| Formula | Case | Functional | Remark | log10 of the forward rate per vacant site (s⁻¹) from the gas at a reactant partial pressure of 1 Torr and 25 °C | log10 of the forward rate per vacant site (s⁻¹) from the gas at a reactant partial pressure of 1 Torr and 250 °C | log10 of the forward rate per vacant site (s⁻¹) from the gas at a reactant partial pressure of 1 Torr and 600 °C | log10 of the rate constant in s⁻¹ for reaction from the adsorbed state at 25 °C | log10 of the rate constant in s⁻¹ for reaction from the adsorbed state at 250 °C | log10 of the rate constant in s⁻¹ for reaction from the adsorbed state at 600 °C |
|---|---|---|---|---|---|---|---|---|---|
| β-Si$_3$N$_4$(0001) with OH and NH coverages of 6.0 and 6.0 nm⁻² | etch step (*N)2(*NH)Si(OH) + H2O(g) → (*N)(*NH)Si(OH)2 + *NH (H2O breaking the Si-N back bond (to *N), with a neighbouring group of the surface as the proton's relay), 1.50 nm² cell | transition-state theory on HSE06-D3(BJ)//r²SCAN+rVV10 with a ωB97M-V cluster correction | r2SCAN+rVV10 missed its lab check on barriers; the saddle may be that of another motion; the surface is metastable, as it has a lower form | -24.4 | -13.3 | -7.2 | -22.1 | -7.5 | 0.3 |